Simulation summary

r²SCAN predicts that Rh4MnLa2Sb3 in P-4m2, No. 115 has a DOS(EF) of 0.49 per eV per atom. r²SCAN predicts that In6NiCa in P4/mmm, No. 123 has a DOS(EF) of 0.32 per eV per atom. r²SCAN predicts that B32 InNa has a DOS(EF) of 0.14 per eV per atom. r²SCAN predicts that MnP-type SnPd has a DOS(EF) of 0.25 per eV per atom. r²SCAN+U gives Co3Ni3Te2O16 in Cm, No. 8 a DOS(EF) of 0.22 per eV per atom. r²SCAN predicts that RhVTa in P4mm, No. 99 has a DOS(EF) of 0.62 per eV per atom. r²SCAN gives MgHf4Pd15 in P4/mmm a DOS(EF) of 0.21 per eV per atom. r²SCAN gives Fe2DyGe2 in I4/mmm, No. 139 a DOS(EF) of 0.32 per eV per atom. r²SCAN gives Sn2CoY8 in C2/m, No. 12 a DOS(EF) of 0.53 per eV per atom. r²SCAN predicts that In4Ti8CN3 in P-3m1, No. 164 has a DOS(EF) of 0.54 per eV per atom. r²SCAN predicts that FeMn3Zr2 in Ama2, No. 40 has a DOS(EF) of 0.88 per eV per atom. r²SCAN+rVV10 gives SnCd3K2P4 in Cm, No. 8 a DOS(EF) of 0.031 per eV per atom. r²SCAN gives IrSc2Si3 in Cm, No. 8 a DOS(EF) of 0.53 per eV per atom. r²SCAN predicts that ZrInBa2O6 in Fm-3m, No. 225 has a DOS(EF) of 0.56 per eV per atom. r²SCAN predicts that Mn2Fe3Ge in I41/amd has a DOS(EF) of 0.52 per eV per atom. r²SCAN predicts that TlNiPuS3 in Cmcm has a DOS(EF) of 0.27 per eV per atom. r²SCAN gives Co2Al5 in P63/mmc a DOS(EF) of 0.12 per eV per atom. r²SCAN predicts that Ni7P3 in R-3, No. 148 has a DOS(EF) of 0.42 per eV per atom. r²SCAN gives VTi4N in Cmc21, No. 36 a DOS(EF) of 0.73 per eV per atom. r²SCAN+rVV10 gives NbSr3As4 in Pnma, No. 62 a DOS(EF) of 0.11 per eV per atom. r²SCAN predicts that ZnPt4Pd4 in I4/mmm, No. 139 has a DOS(EF) of 1.12 per eV per atom. r²SCAN predicts that GaCu5Ge in Cmcm, No. 63 has a DOS(EF) of 0.28 per eV per atom. r²SCAN predicts that Cu2Ba3O6 in I4/mmm, No. 139 has a DOS(EF) of 0.17 per eV per atom. r²SCAN predicts that Al3Ni3YGd2 in Amm2, No. 38 has a DOS(EF) of 0.63 per eV per atom.